DFT results

crystal  space group  case  functional  remark  result
bare α-Al2O3(0001)  -  surface Al atom (bonded to H and 3 O; 0.3 Å above the adsorbate-free surface's top heavy atom) beside intact adsorbed trisilylamine, coverage 0.73 per nm²  r²SCAN on r²SCAN+rVV10 geometries  at best metastable, as a reacted form is lower  Bader charge of Al (ground state) 2.44 e; Bader charge of Al (with the core hole, counting its charge) 2.81 e
wurtzite AlN  P63mc, #186  H_i-N_i complex, charge -2, atom: Al with 1 H at 1.76 Å and 4 N at 1.79 to 1.98 Å, 1.8 Å from the defect  r²SCAN  -  Bader charge of Al (ground state) 2.40 e; change in the Bader charge of Al (from the perfect crystal) 0.00 e
Al2O3 (amorphous) contacted on both sides by TiN(001)  -  Al atom (bonded to 4 O at 1.79 to 1.82 Å; 2.7 Å into the amorphous Al2O3 from the electrode's outer plane) in a stack  r²SCAN  one small model of the interface; the stack has a lower, rebuilt form  Bader charge of Al (ground state) 2.58 e; gain of electrons on the atom with a core hole (in the bands within about 1 eV of the Fermi level) 0.08
substitutional Al on the Ir site in amorphous Ir45Ta55  -  mean over sites  r²SCAN  a learned potential made the glass  Bader charge of Al 1.65 e; Bader volume of Al 7.2 Å³; magnetic moment of Al 0.0 μB; distance from Al to its nearest atom 2.50 Å
rhombohedral LaAlO3  R-3c  N on O's site, charge +3, atom: Al with 4 O at 1.72 to 1.96 Å and 1 N at 1.83 Å, 1.8 Å from the defect  r²SCAN  -  Bader charge of Al (ground state) 2.47 e; change in the Bader charge of Al (from the perfect crystal) -0.05 e
TiN(111) with a complete O monolayer at the would-be N positions and 1/3 ML of H bound to O  -  Al atom (bonded to 3 C, and to O of the surface) of intact adsorbed AlMe3, coverage 1.08 per nm²  r²SCAN on r²SCAN+rVV10 geometries  an idealized termination  Bader charge of Al (ground state) 2.33 e; Bader charge of Al (with the core hole, counting its charge) 2.46 e; adsorbate's gain of Bader electrons with the core hole (which overstates the charge transfer) 0.28
trigonal intermetallic Pd2Al3  P-3m1, #164  D513 structure  r²SCAN  -  Bader charge of Al (on the site beside 5 Pd and 6 Al) 1.74 e; Bader charge of Pd (on the site beside 8 Al and 3 Pd) -2.62 e; Bader charge of Al (on the site beside 6 Pd and 6 Al) 1.77 e
clean RuAl(110) surface  -  surface Al atom (bonded to 6 Ru and 4 Al, and to W of the adsorbate; 0.1 Å below the adsorbate-free surface's top heavy atom) beside reacted W(CO)6 (split into C4O4W (on Al and Ru) and 2 × CO (on Ru)), coverage 1.00 per nm²  r²SCAN on r²SCAN+rVV10 geometries  other products may be lower  Bader charge of Al (ground state) 1.82 e; Bader charge of Al (with the core hole, counting its charge) 0.33 e
clean NiAl(110) surface  -  surface Al atom (bonded to 6 Ni and 2 Al, and to F and C of the adsorbate; 0.5 Å above the adsorbate-free surface's top heavy atom) beside reacted CF (split into C (on Al and Ni) and F (on Al)), coverage 1.08 per nm²  r²SCAN on r²SCAN+rVV10 geometries  other products may be lower  Bader charge of Al (ground state) 2.08 e; Bader charge of Al (with the core hole, counting its charge) 1.31 e
orthorhombic molybdenum carbide Mo2C  Pbcn, #60  Al_C center  r²SCAN  -  Bader charge of Al 1.27 e; magnetic moment of Al 0.0 μB; relaxation volume 13.5 Å³; shortest Al-Mo distance 2.30 Å
adsorbate-free Al (111) facet  -  surface Al atom (bonded to 6 Al, and to Cl of the adsorbate; 0.3 Å above the adsorbate-free surface's top heavy atom) beside intact adsorbed HfCl4, coverage 0.91 per nm²  r²SCAN on r²SCAN+rVV10 geometries  -  Bader charge of Al (ground state) 0.59 e; Bader charge of Al (with the core hole, counting its charge) -0.62 e
anatase TiO2  -  Al_Ti-F_O complex, charge 0, atom: Al with 5 O at 1.85 to 1.90 Å and 1 F at 1.91 Å, part of the defect  r²SCAN  -  Bader charge of Al (ground state) 2.53 e
SiO2(101) (α-cristobalite, single SiOH: 4.9 nm⁻²)  -  Al atom (in C4H10AlO4; bonded to O and C, and to 2 O of the surface) of the adsorbed product of the step O-AlMe(OiPr)* + O3 → O-AlMe(OCMe2-OOOH)* (earlier: AlMe2(OiPr) monomer binds at O-H and loses Me as CH4), coverage 0.61 per nm²  r²SCAN on r²SCAN+rVV10 geometries  the product may have lower forms  Bader charge of Al (ground state) 2.42 e; Bader charge of Al (with the core hole, counting its charge) 2.76 e; adsorbate's gain of Bader electrons with the core hole (which overstates the charge transfer) 0.23